DFT results

Formula; Space group; Case; Functional; Remark; Surface energy σ [J m-2]; measured
body-centered cubic niobium; -; (110) face, 18.7 Å slab; MACE-MPA-0 (machine-learned potential); -; 2.05; Nb (Im-3m): mean surface energy = 2.1 J/m² (high temperature, near melting point)
Al1 In1 O3; R3c, No. 161; (11-20) face, 10.3 Å slab; PBE; doubtful: it includes the strain energy of another functional's geometry; 1.24; -
Mn1 Zn1; Pm-3m, No. 221; (110) face, 4.2 Å slab; PBE; not the ground state; 1.50; -
Zn2SiO4 (zinc silicate); Pbam, No. 55; (010) face, 9.4 Å slab; PBE; doubtful: it includes the strain energy of another functional's geometry; 0.94; -
ZrCoH3 (zirconium cobalt hydride); Cmcm, No. 63; (100) face, 5.3 Å slab; MACE-MPA-0 (machine-learned potential); -; 1.71; -
KAlF4 (potassium tetrafluoroaluminate); I-4m2, No. 119; (100) face, 18.3 Å slab; PBEsol; -; 0.18; -
SrAgAs; P63/mmc; (11-20) surface, 8.9 Å film; r2SCAN; doubtful: it includes the strain energy of another functional's geometry; 0.91; -
Cd1 Hg1 Se2; P3m1, No. 156; (11-20) face, 4.3 Å slab; PET-OMat-S (machine-learned potential); -; 0.14; -
CdZnSe2; P3m1; (11-20) surface, 4.1 Å film; PBEsol; -; 0.27; -
F4 Fe1 Mg1; Cmmm, No. 65; (100) face, 10.0 Å slab; PBE; doubtful: it includes the strain energy of another functional's geometry; 0.48; -
B2 N1 P1; R3m, No. 160; (11-20) face, 4.3 Å slab; optB88-vdW; doubtful: it includes the strain energy of another functional's geometry; 1.11; -
ω-zirconium; -; (0001) face, 14.5 Å slab; SevenNet-0 (machine-learned potential); -; 1.61; Zr (α (hcp), P63/mmc): mean surface energy = 1.9 J/m²
C40 niobium disilicide; -; (0001) face, 6.6 Å slab; r2SCAN; -; 2.39; -
As2 Ba1 Co1 Cu1; I-4m2, No. 119; (100) face, 8.3 Å slab; PET-OMat-S (machine-learned potential); -; 0.55; -
Mo1 W2; Fmmm, No. 69; (010) face, 11.1 Å slab; PBEsol; -; 3.41; -
Hf1 N5 Ti4; Immm, No. 71; (001) face, 15.3 Å slab; SevenNet-0 (machine-learned potential); -; 2.46; -
Ag1 Pb1; Pm-3m, No. 221; (110) face, 10.4 Å slab; PET-OMat-S (machine-learned potential); -; 0.30; -
Fe3CoPdNi; Amm2; (010) surface, 3.6 Å film; SevenNet-l3i5 (machine-learned potential); -; 1.60; -
Ga1 In1 Sb2; P3m1, No. 156; (11-20) face, 4.5 Å slab; SevenNet-0 (machine-learned potential); -; 0.26; -
Al3 Cu2; I4/mmm, No. 139; (101) face, 10.9 Å slab; r2SCAN; doubtful: it includes the strain energy of another functional's geometry; 1.27; -
S1 Se2 Te1 Zn4; P3m1, No. 156; (11-20) face, 4.1 Å slab; PET-MAD-S 1.6 (machine-learned potential); -; 0.29; -
hexagonal WO3; P6/mmm; (11-20) surface, 8.7 Å film; AM05; doubtful: it includes the strain energy of another functional's geometry; 1.24; -
Al3 As3 In3 P2 Sb1; P31m, No. 157; (10-10) face, 12.4 Å slab; PET-OMat-S (machine-learned potential); -; 0.48; -
C1 N2 Ta3; Ama2, No. 40; (010) face, 13.6 Å slab; PBEsol; doubtful: it includes the strain energy of another functional's geometry; 3.84; -